crystal	space group	case	theory	remark	result
clean Ir(111) surface	-	C atom (bonded to 2 H and 2 C; one of 2 alike) of intact adsorbed (1,3-cyclohexadiene)(methylcyclopentadienyl)iridium, adsorbed at a surface density of 0.98 × 10¹⁴ per cm²	PBEsol ΔSCF on r²SCAN+rVV10 geometries	its lab check passed, but had no case like this; partly dissociated, with a bond stretched by over 18%; the hole is probably overscreened in this small cell; a charge-transfer final state, so the main line may lie higher	C 1s core-electron binding energy (CEBE) from E_F on a scale anchored to one measured line 285.44 eV
a free-standing (-101) film of 8 cation layers cut from monoclinic (P21/c) HfO2	-	at -3% biaxial strain, bare	r²SCAN+rVV10	not checked against measurements	mean nearest-neighbor cation–anion distance in cation layer 1 from the surface (two-face average) 2.066 Å; mean nearest-neighbor cation–anion distance in cation layer 2 from the surface (two-face average) 2.113 Å; mean nearest-neighbor cation–anion distance in cation layer 3 from the surface (two-face average) 2.113 Å; mean nearest-neighbor cation–anion distance in cation layer 4 from the surface (two-face average) 2.110 Å
nitrogen substituting for oxygen in amorphous Ga2O3	-	at an O site with original Ga–O bond lengths of 1.86, 1.86 and 1.91 Å	DFT (r2SCAN)	a learned potential made the glass; not checked against measurements, and a related check on crystals missed; one site in one model; includes a lasting rearrangement of the glass	(+/-) level relative to the valence band maximum 1.55 eV
the gas-phase ion-pair formation e⁻ + Co(OH) → Co⁺ + OH⁻ + e⁻	-	-	r²SCAN-D4//ωB97X-D3(BJ)	not checked against measurements	0 K thermochemical limit for the reaction 9.95 eV
H interstitial defect in amorphous InGaZnO4, cooling rate = 270 K/ps	-	mean value over samples	HSE06 (relaxed in HSE06)	a learned potential made the glass; the activation energy is too high, to judge by measurements	long-range E_m from the lowest-energy site in the +1 charge state 1.39 eV
α-cristobalite SiO2(101) surface with 4.9 single silanol groups per nm²	-	surface O atom (bonded to Si, and to Hf of the adsorbate; 0.3 Å below the adsorbate-free surface's top heavy atom) beside the adsorbed product of the step O-Hf(NEt2)3* → O-Hf(NHEt)(NEt2)2* + CH2=CH2 (earlier: Hf(NEt2)4 binds at O-H and loses NEt2 as HNEt2), adsorbed at a surface density of 0.61 × 10¹⁴ per cm²	HSE06 ΔSCF on r²SCAN+rVV10 geometries	its lab check passed, but had no case like this; the product may have lower forms	binding energy E_b of the oxygen 1s level with respect to the vacuum level of the surface without adsorbates (calibrated to one measured line) 536.31 eV; E_B(O 1s) − E_B(substrate O 1s) -1.64 eV
Ru(0001) with one hcp-bound O atom per four top-layer Ru atoms (2×2 periodicity)	-	surface Ru atom (bonded to O and 9 Ru, and to In of the adsorbate; 1.2 Å below the adsorbate-free surface's top heavy atom; one of 3 alike) beside reacted InMe3 (split into CH3In (on Ru) and 2 × CH3 (on Ru)), adsorbed at a surface density of 0.99 × 10¹⁴ per cm²	r²SCAN on r²SCAN+rVV10 geometries	other products may be lower	ground-state Bader charge of Ru 0.15 e; Bader charge on core-ionised Ru, counting the hole's positive charge -0.15 e
initially bare Si(100), with buckled dimers (p(2×2)), after adsorbing 6.8 H per nm²	-	removal of one surface atom as SiH(g), 1.18 nm² cell	rev-vdW-DF2//r²SCAN+rVV10	not checked against measurements; an upper bound	energy required for removal at the least strongly held site found, any ligands being taken from the surface 6.48 eV
hafnon (HfSiO4)	-	nearest-neighbor H_i–F_O pair, lowest-energy configuration for each charge state	hybrid DFT (HSE06)	the pair may not be bound; not checked against measurements	change in defect formation energy at -1.5% volumetric strain under hydrostatic deformation, charge state +2, Fermi level at the VBM 81 meV; change in defect formation energy at +1.5% volumetric strain under hydrostatic deformation, charge state +2, Fermi level at the VBM -81 meV; formation enthalpy change of the defect in charge state +2 with -2% equibiaxial strain in the (001) plane, Fermi energy at the valence-band edge 106 meV; formation enthalpy change of the defect in charge state +2 with +2% equibiaxial strain in the (001) plane, Fermi energy at the valence-band edge -97 meV; formation energy at -1% strain under [100] uniaxial stress relative to the unstrained crystal, charge state +2, energetically most favourable orientation, Fermi level at the valence band maximum 25 meV; formation energy at +1% strain under [100] uniaxial stress relative to the unstrained crystal, charge state +2, energetically most favourable orientation, Fermi level at the valence band maximum -28 meV
Al self-diffusion along the Σ11 (332)[1-10] symmetric tilt grain boundary in fcc Al	-	-	RPBE	the same calculation in r2SCAN missed its lab check	v_Al migration energy, [1-10] direction 0.28 eV; v_Al migration energy, [11-3] direction 0.55 eV; Al SIA migration energy along [1-10] 0.38 eV
the reaction CH3F* → CH3* + F* on Si-terminated NbSi2(10-12)	-	-	harmonic transition-state theory on r²SCAN+rVV10//rev-vdW-DF2	the same calculation in rev-vdW-DF2 missed its lab check on barriers; a structure isn't fully relaxed	log10 of the rate constant of the forward reaction in s⁻¹ at 200 °C 5.7; log10 of the rate constant of the forward reaction in s⁻¹ at 300 °C 7.1; log10 of the rate constant of the forward reaction in s⁻¹ at 400 °C 8.0; 300 °C reverse rate constant per site at unit coverages, log10(k/s⁻¹) -13.6; log₁₀ of the surface reaction probability per collision from the gas phase at 300 °C -5.4
vacuum-separated ZrO2 (112) slab containing 8 cation planes and constructed from the tetragonal structure (space group P42/nmc)	-	indexed with a = 3.6 Å, b = 3.6 Å, c = 5.2 Å, clean slab biaxially strained by +1.5%	r²SCAN+rVV10	not checked against measurements; it may have no barrier to the lower form; only metastable	tensile surface stress along the 5.16 Å in-plane lattice vector (compression negative) -4.98 N/m; tension-positive surface stress at right angles to the cell's 5.16 Å side 3.09 N/m; magnitude of the surface stress f_xy (x along the 5.16 Å cell edge) 0.02 N/m
hexagonal AlN	P63mc, No. 186	substitutional Mn solute on the Al site at the (0001) deformation fault (I2), defect charge of -1	HSE06 on r²SCAN geometries	not checked against measurements	dopant segregation energy at the site closest to the fault plane, taken from the side of the polar fault with the lower dopant energy, negative values meaning segregation is favored 0.100 eV; dopant segregation energy at the most favorable site near the fault, taken from the side of the polar fault with the lower dopant energy, negative values meaning segregation is favored -0.025 eV
hexagonal WC	P-6m2, No. 187	vacancy-mediated ruthenium diffusion, substituting for W, as a complex with a vacant W site	optB86b-vdW on r²SCAN geometries	the same calculation in r2SCAN missed its lab check	E_a for diffusion at constant c_v 3.79 eV
bare W(110)	-	surface W atom (bonded to 10 W, and to N of the adsorbate; 0.1 Å above the adsorbate-free surface's top heavy atom; one of 2 alike) beside intact adsorbed imidazole, coverage 0.88 per nm²	PBEsol ΔSCF on r²SCAN+rVV10 geometries	its lab check passed, but had no case like this	W 4f7/2 core-electron binding energy (CEBE) from E_F on a scale anchored to one measured line 31.32 eV; E_B(W 4f7/2) − E_B(substrate W 4f7/2) -0.07 eV
crystalline Si3Ge (P-4m2) with 7.5×10²⁰ cm⁻³ of Bi impurities at 2.08% Si-site occupancy	-	ordered alloy, periodic array of neutral dopants, site beside 2 Si and 2 Ge, at the undoped r2SCAN lattice, site symmetry mm2, no spin-orbit coupling	TASK on r²SCAN geometries	the same calculation in HSE06 missed its lab check; another form is close in energy, and other methods may prefer it	calculated ΔE_g (undoped host, same electron density, jellium background) -0.025 eV
decomposition of CH3OH* to CH3O* + H* over Mo(110) in the presence of coadsorbed cyclopentadienyl (Cp) at 2.3 nm⁻²	-	surface cell area 1.75 nm²	optB88-vdW//rev-vdW-DF2	the same calculation in rev-vdW-DF2 missed its lab check on clean surfaces' barriers; the barrier may be too high, as the path starts above the reactants' lowest state; any barrier to entering the layer is left out	apparent activation energy relative to the gas-phase reactant -0.34 eV
O vacancy in the vicinity of the a-InGaZnO4/a-SiO2 interface	-	at a depth of 4.3 Å in amorphous SiO2 from interface 2, 2-fold coordinated by Si	DFT (r2SCAN)	one site in one model; a metastable level in HSE06; not converged with the cell's size; the same calculation in HSE06 missed its lab check	defect level (+1/0) above E_V of a-InGaZnO4 0.55 eV
gas-phase reaction AlH2Cl → AlCl + H2	-	-	r²SCAN+rVV10//PBE0-D3(BJ)	the same calculation in ωB97M-V missed its lab check on main-group barriers	ΔH‡ at 298 K for one step 295.5 kJ/mol
the reaction CH3C(CH2)CH3* → CH3C(CH2)CH2* + H* on Al/Sc-terminated Al3Sc(111)	-	-	harmonic transition-state theory on RPBE//rev-vdW-DF2	-	log10 of the rate constant of the forward reaction in s⁻¹ at 200 °C 4.3; log10 of the rate constant of the forward reaction in s⁻¹ at 300 °C 5.6; log10 of the rate constant of the forward reaction in s⁻¹ at 400 °C 6.5; 300 °C reverse rate constant per site at unit coverages, log10(k/s⁻¹) 6.9; log₁₀ of the surface reaction probability per collision from the gas phase at 300 °C -11.4
gaseous AlMe(NH2)	-	name: amido(methyl)aluminium	binary-encounter-Bethe (BEB) theory on Hartree-Fock orbitals with an ωB97M-V threshold	not checked against measurements	Maxwellian-averaged ionization rate coefficient at an electron temperature of 2 eV 7.6e-16 m³/s; Maxwellian-averaged ionization rate coefficient at an electron temperature of 3 eV 3.9e-15 m³/s; Maxwellian-averaged ionization rate coefficient at an electron temperature of 5 eV 1.8e-14 m³/s; Maxwellian-averaged ionization rate coefficient at an electron temperature of 10 eV 7.6e-14 m³/s
silicon dangling bond with two Si neighbors and one O neighbor, near the interface between Si(001) and HfO2	-	0.6 Å into the Si from interface 2, the lower (001) face of Si against HfO2, total charge 0, reaction: Si-H + H′2 → Si-H′ + HH′	r²SCAN + harmonic transition-state theory	one path at one site in one model; the reactants have a lower arrangement; only H's modes are counted; no tunnelling; the same calculation in HSE06 missed its lab check	hydrogen/deuterium rate ratio of the forward reaction at 125 °C 2.6; hydrogen/deuterium rate ratio of the forward reaction at 400 °C 2.2
clean β-Si3N4(0001) surface	-	band of the symmetric C-H stretch of CH3 bonded to N (3 modes per cell) at the reacting site after the step Hf(NEtMe)4 → Hf(NEtMe)3* + NEtMe*, cell area 1.5 nm²	rev-vdW-DF2	such values missed their lab check in r2SCAN+rVV10; the product may have lower forms	intensity-weighted band centre (harmonic) 2879 1/cm
tetragonal ScCu2	I4/mmm, No. 139	-	r²SCAN + Boltzmann transport with electron-phonon scattering	this method missed its lab check	electron-phonon resistivity at 295 K along [100] 11.9 μΩ·cm; electrical resistivity due to phonon scattering at 295 K, current along c 14.4 μΩ·cm; phonon-limited electrical resistivity at 295 K from the direction-averaged conductivity 12.6 μΩ·cm; phonon-limited electron mean free path at 295 K, calculated as ρλ divided by the phonon-limited resistivity 11.0 nm
cation-deficient wurtzite AlN with 2.08% of cation sites vacant to compensate Si on 6.25% of cation sites	-	(0001) film, ε_xx = ε_yy = +2%, single SQS cell (Al44Si3N48)	DFT (LDA)	not checked against measurements	a-axis lattice parameter 3.142 Å; unit-cell parameter c 4.874 Å
NiAl(110) slab with one O atom substituted at the Ni site 2.1 Å below its Al/Ni-terminated surface	-	structural relaxation displaces oxygen from the site	rev-vdW-DF2	this method missed its lab check on pure metals; metastable, as the impurity lies lower away from the site	substitutional defect formation energy E_f (μ_O from gas-phase H2O minus H2, μ_Ni from the ferromagnetic elemental solid) 1.07 eV; segregation energy ΔE_seg referenced to a like site 4.2 Å beneath the surface (negative values favour this site) -0.02 eV
one Pt atom on free-standing pristine monolayer 1H-TaS2	-	-	rev-vdW-DF2	the same calculation in r2SCAN+rVV10 missed its lab check	binding energy at the global-minimum site with respect to the free atom, positive if bound 4.17 eV; E_TS − E_free atom for penetration through the sheet -1.73 eV; energy relative to bulk Pt at its deepest site 1.74 eV; formation energy of the pass-through transition state, referenced to bulk Pt 4.17 eV
hexagonal Hf	P63/mmc, No. 194	deformation-type intrinsic stacking fault (I2) on (0001)	DFT (r2SCAN)	rough	expansion normal to the fault plane 0.10 Å
short-circuited TiN(111)/Hf0.5Zr0.5O2(001)/TiN(111) capacitor with a polar Pca2_1 film and Ti-terminated electrodes	-	8 cation planes thick, ordered alloy, rock-salt TiN strained to fit the film, abrupt single-domain model, polarization counted from cubic fluorite, with 1/2 O removed for each outermost cation at its top interface, polarized toward the top interface	PBEsol on r²SCAN+rVV10 geometries	not checked against measurements; the film became distorted at an interface; the reference film became distorted at an interface	Δ(E_CBM − E_F) at the top interface relative to the stoichiometric termination 0.09 eV
loss of one H atom from adsorbed CH3CH(CH2)OH to the Co(0001) surface, leaving CH3C(CH2)OH* and H*	-	-	optB88-vdW//rev-vdW-DF2	the same calculation in rev-vdW-DF2 missed its lab check	reaction barrier measured from the adsorbed reactant 0.33 eV
alpha-Al2O3	R-3c	N on O's site next to N on O's site, charge -1, spin 1/2, about C1 symmetry, nucleus: Al with 5 O at 1.87 to 1.98 Å and 1 N at 1.88 Å, 1.88 Å from the atom with the most spin	hybrid DFT (HSE06)	-	quadrupole coupling constant C_Q(²⁷Al) -6.48 MHz; asymmetry parameter of the electric-field-gradient (EFG) tensor 0.31; spin-up minus spin-down electron count in the atom's Voronoi cell 0.005 electrons; l = 0 projected spin population in the atom's PAW sphere -0.002 electrons; p-orbital spin population in the atom's PAW sphere -0.001 electrons; d-orbital spin population in the atom's PAW sphere 0.002 electrons
clean C54-TiSi2(001) surface	-	reaction RuO4 → Ru* + O* + O* + O* + O* (in which further bonds part too), 1.57 nm² supercell, gas pressure 10 Pa	transition-state theory on optB88-vdW//r²SCAN+rVV10	r2SCAN+rVV10 missed its lab check on sticking probabilities; a higher saddle may lie on the way; a lower path may exist; other bonds change too; the slab has a lower form	log10 of the reverse rate constant in s⁻¹ at 250 °C -3.6; log10 γ (γ = reaction probability per collision) at 250 °C 0.0